DFT results

With HSE06, we obtain for CuYS₂ in R-3m a mean electron mass of 0.67 electron masses.
With r2SCAN, we obtain for Sn₃Ge₇Si₂ in Cm (-1% biaxial strain in the (010) plane) a calculated band gap of 0.0 eV.
Calculations on B2 MoTa with PBEsol+SOC yield a density of states within about 0.2 eV of the Fermi level of 0.563 states/eV per atom.
Calculations on SnPb₇S₆Se₂ in P2/m (-1.5% biaxial strain in the (100) plane) with r2SCAN yield a volume of 27 Å³ per atom.
With rev-vdW-DF2, we obtain for CuHf2Sb3 in P-4m2 an energy of formation of -0.3 eV per atom.
With PBEsol, we obtain for SrIn2CdCl6 in R3 a density of 3.598 g/cm³, a mean distance to the nearest neighbour of 2.740 Å, a lattice constant a of 7.492 Å, a lattice constant c of 18.30 Å and a mean distance from the Sr site to its 6 nearest neighbours of 2.852 Å.
Calculations on MnW₃Se₈ in R-3m with r2SCAN+rVV10 yield an energy of formation of -0.4 eV per atom.
With HSEsol, we obtain for NiW₃Al₂ in C2 (at 8 GPa) a volume of 14 Å³ per atom.